Formula, Case, Functional, Remark, Bond distance R(Al–O) [Å], Bond distance R(Al–Cl) [Å], Shortest Al–O bond length to the surface [Å], max. Al-O bond length (adsorbate-substrate) [Å], Height above the topmost non-hydrogen atom of the adsorbate-free surface [Å]
hydroxylated α-Al2O3(0001) surface with 15.3 bridging OH groups per nm², "Al atom (in AlClHO; bonded to O and Cl, and to 3 O of the surface) of the adsorbed product of the step O-AlCl2* + H2O → O-AlCl(OH)* + HCl (earlier: AlCl3 monomer binds at O-H and loses Cl as HCl), at a coverage of 0.73/nm²", r2SCAN+rVV10, the product may have lower forms, 1.78, 2.33, 1.73, 1.99, 1.0